InAg2Sr2 (100) [C2/c], 10.3 Å thick | MS-B86bl (remark: doubtful: it includes the strain energy of another functional's geometry) | surface energy σ: 0.5 J m-2
NiRhTi2Sb2 (11-20) [R3m], 4.2 Å thick | DFT (LDA) (remark: doubtful: it includes the strain energy of another functional's geometry) | surface energy σ: 1.7 J m-2